Computed values

BeCu2SiS4 (space group I-4); r2SCAN+rVV10; modulus of rigidity (G) 48 GPa; Young's modulus of elasticity 123 GPa
ZnAl2GeN4 (space group Pmn21), temperature: 300; r²SCAN; κL along c at 300 K (r2SCAN-BTE) 75.09 W m-1 K-1
CaCu4P2 (space group P42/mnm), (211) surface; r²SCAN; surface energy σ 1.00 J/m^2
Sn3Se4 (space group R-3m); optB86b-vdW; mass per unit volume 5.98 g/cm³; formation energy with respect to competing phases 12 meV/atom; N(EF) 0.48 per eV per atom
IrRu3O8 (space group Immm); r2SCAN+DMFT at 600 K; relative change in resistivity for a tenfold reduction in the assumed scattering rate 77 %
Ti5O2 (space group C2/m); r2SCAN+rVV10; atomic volume 12.8 A^3/atom
Mg2GeSiN4 (space group I-42m); r²SCAN; mass per unit volume 3.86 g/cm³; formation energy with respect to competing phases 122 meV/atom; crystal binding energy relative to isolated atoms 4.82 eV per atom
Sn3Ba2O8 (space group C2/m); r2SCAN+rVV10; mass per unit volume 6.04 g/cm³; formation energy with respect to competing phases 73 meV/atom; crystal binding energy relative to isolated atoms 5.24 eV per atom